Calculated properties

[r²SCAN] Mo4AsP3 in Pm: energy of formation = -0.5 eV/atom
[LDA] ScIn2Ga2N5 in Cm: energy of formation = -0.8 eV/atom